Computed values

formula, symmetry, case, method, result
La4SnPbGe4, P4/m, -, DFT (r2SCAN), lattice parameter along the a axis 7.769 angstrom; c-axis lattice parameter 4.461 angstrom; calculated density 7.228 g/cc; mean nearest-neighbour distance 2.900 angstrom
BaCoGa6, P4/mmm, -, DFT (r2SCAN), lattice parameter along the a axis 4.314 angstrom; c-axis lattice parameter 8.209 angstrom; calculated density 6.681 g/cc; mean nearest-neighbour distance 2.628 angstrom; minimum first-shell distance around Co 2.505 angstrom; longest center-to-vertex distance in the Co coordination polyhedron 2.505 angstrom
Li₂CaZrAs₄, "P4mm, no. 99", under biaxial strain of +0.75% in the (110) plane, DFT (r2SCAN), lattice parameter along the a axis 3.803 angstrom; c-axis lattice parameter 10.67 angstrom; calculated density 4.790 g/cc; mean nearest-neighbour distance 2.684 angstrom; minimum first-shell distance around Ca 2.996 angstrom; longest center-to-vertex distance in the Ca coordination polyhedron 3.203 angstrom
NbMo2CrN2, P4mm, -, DFT (PBEsol), lattice parameter along the a axis 3.033 angstrom; c-axis lattice parameter 7.560 angstrom; calculated density 8.708 g/cc; mean nearest-neighbour distance 2.074 angstrom; minimum first-shell distance around N 1.989 angstrom; longest center-to-vertex distance in the N coordination polyhedron 2.156 angstrom
TaTi₄W₅, "P4/mmm, no. 123", -, DFT (r2SCAN), lattice parameter along the a axis 3.193 angstrom; c-axis lattice parameter 15.76 angstrom; calculated density 13.35 g/cc; mean nearest-neighbour distance 2.747 angstrom
Fe3Co3Ni2, Immm, -, DFT (PBEsol), lattice parameter along the a axis 2.960 angstrom; unit cell dimension b 3.826 angstrom; c-axis lattice parameter 15.31 angstrom; calculated density 8.841 g/cc; mean nearest-neighbour distance 2.395 angstrom
TaNbMo8, P4/m, -, DFT (r2SCAN), lattice parameter along the a axis 7.121 angstrom; c-axis lattice parameter 3.174 angstrom; calculated density 10.74 g/cc; mean nearest-neighbour distance 2.741 angstrom; minimum first-shell distance around Ta 2.775 angstrom; longest center-to-vertex distance in the Ta coordination polyhedron 2.775 angstrom
As₂SSe₂, "C2/m, no. 12", at 2 gigapascals, r2SCAN+D3(BJ), lattice parameter along the a axis 13.11 angstrom; unit cell dimension b 3.654 angstrom; c-axis lattice parameter 9.187 angstrom; calculated density 5.160 g/cc; mean nearest-neighbour distance 2.410 angstrom; minimum first-shell distance around S 2.339 angstrom